Computed values

a Ga dangling bond (backed by two As and one O) with Si in place of the Ga near the interface of Al2O3 on cation-terminated In0.5Ga0.5As(001) (0.3 Å into the In0.5Ga0.5As from interface 2, the lower cation-terminated (001) face of In0.5Ga0.5As against Al2O3) was studied in r2SCAN (remark: one site in one model; one charge is only metastable; the same calculation in HSE06 missed its lab check), where its transition level above valence band of In0.5Ga0.5As (+1/0) equals 0.48 eV and its transition level above valence band of In0.5Ga0.5As (0/-1) equals 1.13 eV.
Within r2SCAN, an O atom (bonded to 1 In and 2 Ga; 2.93 Å from the defect) at interstitial H (charge +1; as a hydroxyl; nearest metals Ga at 2.5 Å, In at 2.6 Å, In at 2.8 Å, In at 3.1 Å and In at 3.3 Å) in amorphous In-Ga-Zn oxide (In:Ga:Zn = 3:2:1) (remark: not checked against measurements; a learned potential made the glass; without the cell's charged background, about 0.2 eV higher per unit of positive charge; with the core hole its sign may differ) is found to have an initial-state O 1s binding-energy shift (relative to its element's mean in the defect-free film) of -0.33 eV and an initial-state O 1s binding-energy shift (relative to the same atom without the defect) of 0.09 eV.
Within LAK with a full core hole on r²SCAN geometries, an O atom (neighbours Ga at 2.01 Å (which has 6 O), In at 2.07 Å (6 O), In at 2.11 Å (6 O)) in non-crystalline In-Ga oxide of metal composition In:Ga = 2:1 (defect-free, quenched sample 3, 1 eV broadening, energy scale calibrated to ZnO's measured peak) (remark: such values missed their lab check; a learned potential made the glass) is found to have an onset of the O K-edge absorption (where the cross-section reaches 0.25 Mb) of 531.15 eV, a centroid of the O K-edge absorption (over 528 to 548 eV) of 538.45 eV, a peak energy of the O K-edge absorption (1st of 2 peaks) of 533.4 eV and a peak energy of the O K-edge absorption (2nd of 2 peaks) of 539.7 eV.
Within r²SCAN+rVV10, the reaction Si-C + HCl → Si-Cl + H-C of one molecule with one Si-C bond in Si42C10O64 model of amorphous silicon oxycarbide containing 9 at.% carbon and no hydrogen (at one 1.89 Å bond picked as typical, with the attacked Si bonded to 3 O and 1 C, and the leaving C to 4 Si at angles of 107°, 114° and 117° to the bond) (remark: not checked against measurements; the glass is a bond-switching model) is found to have an energy of the molecule beside the bond before it reacts (relative to the free gas and the empty glass) of 0.92 eV.